crystal & symmetry & theory & formation energy [eV/atom] \\
\hline
rhombohedral TiTa4VW4 & R-3m & DFT-r2SCAN & -0.04 \\
cubic Mn2VAl & Fm-3m & DFT-r2SCAN & -0.36 \\
Cu2Mg11S12 & P-3m1 & DFT-r2SCAN & -1.46 \\
orthorhombic LiGa2VN4 & Pmn2_1 & DFT-PBEsol & -0.69 \\